First-principles data

At the r²SCAN shifted to the HSE06 gap level, LaAu2S4O16 (space group C2/m) shows a refractive index at long wavelengths of 1.80, an electronic permittivity of 3.25, a refractive index at 589 nm of 1.93, a birefringence at long wavelengths of 0.215, a birefringence at 589 nm of 0.431 and an onset of direct absorption at 1 per μm of 2.13 eV.

According to r²SCAN+rVV10 shifted to the HSE06 gap, NbKPSe5 (space group C2/m) has a refractive index at long wavelengths of 2.64, an electronic permittivity of 6.95, a refractive index at 589 nm of 3.03, a birefringence at long wavelengths of 0.148, a birefringence at 589 nm of 0.414 and an onset of direct absorption at 1 per μm of 1.49 eV.

According to r²SCAN+rVV10 shifted to the HSE06 gap, Tl2PbHgCl6 (space group R3) has a refractive index at long wavelengths of 2.06, an electronic permittivity of 4.26, a refractive index at 589 nm of 2.16, a birefringence at long wavelengths of 0.057, a birefringence at 589 nm of 0.067 and a Abbe number of 13.

At the r²SCAN+U shifted to the HSE06 gap level, Co2Na2F7 (space group C2/m) shows a refractive index at long wavelengths of 1.60, an electronic permittivity of 2.56, a refractive index at 589 nm of 1.85, a birefringence at long wavelengths of 0.072, a birefringence at 589 nm of 0.274 and an onset of direct absorption at 1 per μm of 2.16 eV.